- TiHfPd6 (P4/mmm, no. 123): SCAN density of states within about 0.4 eV of the Fermi level 0.620 states/eV per atom
- LiAl2In3S4Se4 (P-4, no. 81): PBEsol0 (remark: doubtful: it includes the strain energy of another functional's geometry) energy of mixing from LiIn5S4Se4 and LiAl5S4Se4 in the P-42m structure -10.43 meV/atom
- NpRh2Ge2 (I4/mmm), Si substituting for Ge, 25% Si: PBEsol lattice constant a 4.030 Å, lattice constant c 10.34 Å, mean distance from the doped site to its 5 nearest neighbours 2.382 Å, change in volume per atom -1.728 %
- Ga3P2As (P63mc, no. 186), mercury-on-gallium substitution (next to 1 As and 3 P), 1 in 24: HSE06 (remark: doubtful: it includes the strain energy of another functional's geometry) substitution energy 2.14 eV
- Ca3YHf2As6 (C2/m, no. 12): r2SCAN density of states within about 0.4 eV of the Fermi level 0.271 states/eV per atom
- ZrVSe4 (P2/m, no. 10): r²SCAN+D3(BJ) volume 22.7 Å³/atom
- clausthalite (lead selenide), hafnium-on-lead substitution, 1 in 16: SOGGA (remark: doubtful: it includes the strain energy of another functional's geometry) substitution energy -0.60 eV
- Ba2MgAu(11-20) surface (R3m, no. 160), 9.5 Å film: r2SCAN density of states within about 0.2 eV of the Fermi level 0.870 states/eV per atom
- GeSeTe (C2/m), sheet, 2 layers: r²SCAN+D3(BJ) theoretical band gap 0.00 eV
- ZrTiN(010) surface (C2/m, no. 12), 4.7 Å film: r2SCAN density of states within about 0.2 eV of the Fermi level 0.751 states/eV per atom
- Ti (P6/mmm), Ge substituting for Ti (14-fold site), 1 in 36: PBEsol substitution energy -1.28 eV
- TaWRu6 (P4/mmm), neutral W-on-Ru antisite (next to 8 Ru, 2 Ta and 2 W), 32-atom cell, from the pure elements: SG4 (remark: doubtful: it includes the strain energy of another functional's geometry) formation energy 0.57 eV
- L12 AuCu3 (Pm-3m), Fe substituting for Cu, 1 in 24: optB88-vdW (remark: doubtful: it includes the strain energy of another functional's geometry) substitution energy 0.76 eV
- Pt3Cu (P4/mmm), (110) surface, 7.7 Å film: r2SCAN work function 5.45 eV
- BeZnTe2 (Pmc21, no. 26): PET-MAD-S 1.6 (machine-learned potential) formation energy -0.52 eV/atom
- Cd3ZnTe4 (Pm, no. 6), mercury-on-cadmium substitution (site 1 of 3), 1 in 12: r2SCAN lattice constant a 7.480 Å, lattice constant b 4.539 Å, lattice constant c 7.898 Å, mean distance from the doped site to its 4 nearest neighbours 2.827 Å, change in volume per atom 0.051 %
- Cs2SnCl2I2(100) surface (I4/mmm, no. 139), 8.3 Å film: PBEsol+D3 (remark: doubtful: it includes the strain energy of another functional's geometry) surface energy 0.27 J/m2
- MgLa2Ni4Ge3 (P-4m2), neutral Ge vacancy (4-fold site), 30-atom cell: r²SCAN+SOC density of states within about 0.4 eV of the Fermi level 0.740 states/eV per atom
- Ba4SrInAl5 (P-6m2): optB88-vdW density of states within about 0.4 eV of the Fermi level 0.653 states/eV per atom
- Ta3Mo (P4/nmm, no. 129): r²SCAN+SOC density of states within about 0.4 eV of the Fermi level 1.066 states/eV per atom
- CaRu6P4 (P-6m2, no. 187), sulfur-on-phosphorus substitution (9-fold site), 1 in 12: HISS density of states within about 0.4 eV of the Fermi level 0.306 states/eV per atom
- Sr2MgGa3Al4 (C222, no. 21), barium-on-strontium substitution, 1 in 6: BEEF-vdW (remark: doubtful: it includes the strain energy of another functional's geometry) substitution energy -0.06 eV
- Nb2Pd(100) surface (I4/mcm, no. 140), 12.6 Å film: LDA density of states within about 0.2 eV of the Fermi level 1.124 states/eV per atom
- LaCu6Si2 (P4/mmm, no. 123): PBEsol density of states within about 0.4 eV of the Fermi level 0.368 states/eV per atom, shear modulus (Hill average) 64.05 GPa, Young's modulus (Hill average) 165.2 GPa, elastic constant C11 232.9 GPa, elastic constant C12 48.51 GPa, elastic constant C13 103.9 GPa
- vacancy-ordered double perovskite cesium hexabromostannate(111) surface, 12.5 Å film: LDA ionization energy 6.51 eV
- Sr2Fe2OSe2F2 (I4/mmm, no. 139): PBEsol density of states within about 0.4 eV of the Fermi level 0.434 states/eV per atom, spin polarisation near the Fermi level -35.89 %, largest spin moment on one atom 3.196 μB
- Ag7Al3 (P-1, no. 2): r2SCAN (remark: doubtful: it includes the strain energy of another functional's geometry) formation energy -0.03 eV/atom
- HfVAu4 (P4/mmm): r2SCAN (remark: without LO-TO splitting) highest zone-center phonon frequency 208 cm-1
- SnPb3Se2Te2 (Fmm2, no. 42): r2SCAN formation energy -0.50 eV/atom
- Fe2PtNi4 (Cm, no. 8): EAM (force field) lowest optical phonon at the zone centre (negative if imaginary) 83.13 cm⁻¹
- Ca3Cu2Mn2As4 (P-3m1, no. 164), bismuth-on-arsenic substitution (3-fold site), 1 in 12: MACE-MPA-0 (machine-learned potential) substitution energy 1.35 eV
- α-NbPd3, cadmium-on-niobium substitution, 11.1% Cd: PBEsol density of states within about 0.4 eV of the Fermi level 0.515 states/eV per atom